Simulation summary

MnSc2S4 (Fd-3m), (111) surface, ending in half a plane of Sc over Mn and 3 S, from the bulk band edges
functional: HSE06 hybrid DFT
ionization energy: 5.66 eV

AgZnPO4 (P21/c), (021) surface, ending in ZnO over AgO2, from the bulk band edges
functional: r2SCAN meta-GGA
ionization energy: 6.43 eV

GaAlP2 (P-4m2), (001) surface, ending in half a plane of Ga over P, from the bulk band edges
functional: r2SCAN meta-GGA
ionization energy: 5.36 eV

K2PdSe2 (Immm), (010) surface, ending in Se over K2Pd, from the bulk band edges
functional: HSE06 hybrid DFT
ionization energy: 5.69 eV

In2Ag2TeS3(001) slab (C2, no. 5), Ag-terminated, with Te beneath, from the bulk band edges
functional: HSE06 hybrid DFT
ionization energy: 5.83 eV

CdBeGe2P4(001) slab (I-4, no. 82), terminated by half a layer of P, with BeGe beneath, from the bulk band edges
functional: r2SCAN meta-GGA
ionization energy: 5.68 eV

CdCu2SiSe4(103) slab (I-42m, no. 121), Se-terminated, with Si beneath, from the bulk band edges
functional: r2SCAN meta-GGA
ionization energy: 5.19 eV

Sn2IF3(010) slab (Cmcm, no. 63), terminated by half a layer of I, with 2 Sn beneath, from the bulk band edges
functional: r2SCAN meta-GGA
ionization energy: 6.05 eV

Gd3AlO6 (Cmc21), (110) surface, ending in O over Gd, O and Al, from the bulk band edges
functional: HSE06 hybrid DFT
ionization energy: 5.97 eV

Ga4CdAs4S(01-120) slab (R3m, no. 160), CdGa4As4-terminated, with S beneath, from the bulk band edges
functional: HSE06 hybrid DFT
ionization energy: 5.33 eV

RhInCa2O6(10-1) slab (P21/c, no. 14), O-terminated, with O, O and Ca2InRh beneath, from the bulk band edges
functional: r2SCAN meta-GGA
ionization energy: 5.42 eV

Cr2NiSe4(40-1) slab (C2/m, no. 12), Se-terminated, with Cr, Se and Ni beneath, from the bulk band edges
functional: r2SCAN meta-GGA
ionization energy: 5.68 eV

AlMnSi(101) slab (I4mm, no. 107), terminated by half a layer of Si, with Mn beneath, from the bulk band edges
functional: HSE06 hybrid DFT
ionization energy: 5.04 eV

SnCa2SrTe4(10-1) slab (P2/m, no. 10), SrCaTe2-terminated, with CaSnTe2 beneath, from the bulk band edges
functional: r2SCAN+rVV10
ionization energy: 4.18 eV

barium hexatitanate(001) slab (P-1, no. 2), terminated by 2 O, with Ti beneath, from the bulk band edges
functional: HSE06 hybrid DFT
ionization energy: 8.22 eV

MnSr2O4(001) slab (I4/mmm, no. 139), O-terminated, with Sr beneath, from the bulk band edges
functional: r2SCAN+U
ionization energy: 3.90 eV